Calculated properties

Compound & Symmetry & Theory & Result \\
\hline
W3Ta8Mo & Immm & EAM (force field) & transverse sound velocity vt of the polycrystalline aggregate 2.261 km s⁻¹; elastic Debye temperature θD 292.6 K \\
tetragonal Al2InScN4 & P-4m2 & PET-MAD-S 1.6 (machine-learned potential) & minimum optical phonon frequency ω_min at the Γ point (imaginary modes negative) 127.9 cm-1; orientation-averaged phonon thermal conductivity at room temperature 70.03 W/m·K; phonon thermal conductivity perpendicular to the c-axis at room temperature 88.44 W/m·K; phonon thermal conductivity along the c-axis at room temperature 33.21 W/m·K; average κL at room temperature (isotopically pure) 70.32 W/m·K \\